Simulation summary

DFT-r2SCAN predicts that Pd7Cu (Fm-3m, #225) has a mass per unit volume of 11.53 g/cm³, a ΔE vs. competing phases of 0 meV atom⁻¹, a cohesive energy of 4.10 eV/atom and a Fermi-level density of states of 1.20 per eV per atom.

r2SCAN+rVV10 gives Sb3Se4 (C2/m, #12) a mass per unit volume of 5.85 g/cm³, a ΔE vs. competing phases of 95 meV atom⁻¹, a cohesive energy of 2.92 eV/atom and a Fermi-level density of states of 0.19 per eV per atom.

DFT-r2SCAN gives Mg2HgZnS4 (I-42m) a mass per unit volume of 4.07 g/cm³, a ΔE vs. competing phases of 29 meV atom⁻¹ and a cohesive energy of 3.26 eV/atom.

DFT-r2SCAN gives Al7IrW12O48 (P1, #1) a mass per unit volume of 5.26 g/cm³, a ΔE vs. competing phases of 27 meV atom⁻¹ and a cohesive energy of 6.37 eV/atom.

DFT-r2SCAN gives Gd8Al7SbO24 (P-1, #2) a mass per unit volume of 7.36 g/cm³, a ΔE vs. competing phases of 108 meV atom⁻¹ and a cohesive energy of 6.56 eV/atom.

DFT-r2SCAN predicts that La2PtSi (Amm2, #38) has a mass per unit volume of 8.02 g/cm³, a ΔE vs. competing phases of 25 meV atom⁻¹, a cohesive energy of 5.57 eV/atom and a Fermi-level density of states of 0.45 per eV per atom.

DFT-r2SCAN gives Zr4NbC5 (R-3m, #166) a mass per unit volume of 6.79 g/cm³, a ΔE vs. competing phases of 9 meV atom⁻¹, a cohesive energy of 7.66 eV/atom and a Fermi-level density of states of 0.24 per eV per atom.

DFT-r2SCAN gives Pr2Ti3O8Br2 (Pbcn, #60) a mass per unit volume of 5.18 g/cm³ and a ΔE vs. competing phases of 15 meV atom⁻¹.